DFT results

| crystal | case | functional | remark | result |
|---|---|---|---|---|
| SnEt4 adsorbed on bare Cu(111) | coverage 0.67 per nm², intact | r2SCAN+rVV10 | this method missed its lab check | adsorption energy, defined as E(adsorbate/surface) − E(surface) − E(free adsorbate) -0.96 eV |
| SiF$_3$ on hydroxylated α-Al$_2$O$_3$(0001) with 15.3 bridging OH per nm² | coverage 0.73 per nm², intact | ωB97M-V//r2SCAN+rVV10 | not checked against measurements | adsorption energy, defined as E(adsorbate/surface) − E(surface) − E(free adsorbate) -0.91 eV |
| benzene adsorbed on Co(0001), with a full layer of H in fcc hollows | coverage 1.19 per nm², intact | r2SCAN+rVV10 | not checked against measurements | adsorption energy, defined as E(adsorbate/surface) − E(surface) − E(free adsorbate) -0.52 eV |
| SiMe3(NMe2) adsorbed on α-cristobalite SiO2(101) with 4.9 single silanols per nm² | coverage 0.61 per nm², intact | RPA+rSE@PBEsol//r2SCAN+rVV10 | not checked against measurements | adsorption energy, defined as E(adsorbate/surface) − E(surface) − E(free adsorbate) -0.96 eV |
| MoO$_2$Br$_2$ on NH-precovered Mo(110) (7.1 NH/nm²) | 1.12 nm² cell | r2SCAN+rVV10//rev-vdW-DF2 | the same calculation in rev-vdW-DF2 missed its lab check on clean surfaces; the layer rearranges into a higher form than its reference, and a lower one may exist; the layer has a lower arrangement that the search missed; the search may have missed a lower arrangement of the layer | energy of adsorption (negative = exothermic) -5.34 eV |
| N2H4 adsorbed on bare monoclinic HfO2(-111) | coverage 0.76 per nm², intact | rev-vdW-DF2//r2SCAN+rVV10 | - | adsorption energy, defined as E(adsorbate/surface) − E(surface) − E(free adsorbate) -1.88 eV |
| pyridine adsorbed on the clean Ir(111) surface | coverage 0.98 per nm², intact | rev-vdW-DF2 | the same calculation in r2SCAN+rVV10 missed its lab check | adsorption energy, defined as E(adsorbate/surface) − E(surface) − E(free adsorbate) -1.88 eV |
| Ru(0001) with adsorbed C$_2$H$_2$ and no other surface species or termination layer | coverage 0.99 per nm², intact | r2SCAN+rVV10 | this method missed its lab check | adsorption energy, defined as E(adsorbate/surface) − E(surface) − E(free adsorbate) -3.46 eV |
| AlMe3 adsorbed on the bare (110) surface of NiAl | coverage 1.08 per nm², intact | rev-vdW-DF2 | the same calculation in r2SCAN+rVV10 missed its lab check; counts from the monomer, though the vapour can be largely dimers | adsorption energy, defined as E(adsorbate/surface) − E(surface) − E(free adsorbate) -0.90 eV |
| SiMe3Cl adsorbed on β-Si3N4(0001) with 6.0 NH2 and 6.0 NH per nm² | coverage 0.67 per nm², intact | CCSD(T)-corrected RPA+rSE//r2SCAN+rVV10 | not checked against measurements | adsorption energy, defined as E(adsorbate/surface) − E(surface) − E(free adsorbate) -0.38 eV |
| MeOH adsorbed on Ge(100)-(2×1), with one H on each dimer atom | coverage 0.78 per nm², intact | ωB97M-V//r2SCAN+rVV10 | not checked against measurements | adsorption energy, defined as E(adsorbate/surface) − E(surface) − E(free adsorbate) -0.35 eV |
| Co(CO)3(NO) adsorbed on Si(100)-(2×1), with one Cl on each dimer atom | coverage 0.85 per nm², intact | RPBE-D3//r2SCAN+rVV10 | not checked against measurements | adsorption energy, defined as E(adsorbate/surface) − E(surface) − E(free adsorbate) -0.27 eV |
| GeH4 adsorbed on Si0.5Ge0.5(100)-(2×1), with one H on each dimer atom | coverage 0.82 per nm², intact | ωB97M-V//r2SCAN+rVV10 | not checked against measurements; one random arrangement of the alloy | adsorption energy, defined as E(adsorbate/surface) − E(surface) − E(free adsorbate) -0.28 eV |